DFT results

a-SiO2 slab with 4.1 surface OH per nm², reaction [C6H4N3]* + MoCl5 → Cl* + [C6H4N3]MoCl4 at a full inhibitor layer of benzotriazole (bound by benzotriazole + OH* → C6H4N3* + H2O; 2.1 per nm²), less one molecule per cell,, 1.45 nm² supercell, gas pressure 10 Pa by transition-state theory on HSE06-D3(BJ)//r²SCAN+rVV10 (remark: not checked against measurements; from a constrained structure, not a true saddle; one patch of a glass that a learned potential made; the reference layer relaxed to a lower form; the slab has a lower form; with estimated vibrations) -> log10 of the forward rate constant from the adsorbed state (s⁻¹) at 400 °C -1.5
amorphous Si3N4 slab with coverages of 4.3 NH2 nm⁻² and 4.3 NH nm⁻², holding the Mo(cht)(CO)2 fragment left when Mo(cht)(CO)3 loses CO, reaction Mo(cht)(CO)2* + H2 → MoH(cht)(CO)2* + H* (with that H on an atom that held the fragment), 1.16 nm² supercell, gas pressure 10 Pa by transition-state theory on rev-vdW-DF2//r²SCAN+rVV10 (remark: not checked against measurements; a lower path may exist; its edge-sharing tetrahedra may be unusually reactive; one patch of a glass that a learned potential made; the adsorbed and transition states count from slightly different forms of the surface; the reference surface relaxed to a lower form; the slab has a lower form; with estimated vibrations) -> log10 of the forward rate constant from the adsorbed state (s⁻¹) at 250 °C 1.0